V₃MoS₆ (vanadium molybdenum sulfide) (space group P6₃22, #182); r²SCAN; volume 16.2 Å³/atom
C₁₂H₁₆K₂N₁₂O₁₆Zn (space group C2/m, #12); r²SCAN+rVV10; volume 9.4 Å³/atom
CuPdSe₂ (copper palladium selenide) (space group P-1, #2); r²SCAN; volume 20.9 Å³/atom
Ta-Au compound TaAu (space group P4/nmm, #129); r²SCAN; volume 17.6 Å³/atom